Simulation summary

compound; symmetry; system; theory; remark; substitutional energy [eV]
SnGeO₄; Cmmm, #65; Sb substitutional on Sn, 1 of 4 replaced; DFT-PBEsol; doubtful; 1.57
GaAlN₂; Cm, #8; Si substitutional on Al (site 2 of 3), 1 of 9 replaced; PET-OMat-S (machine-learned potential); -; 1.01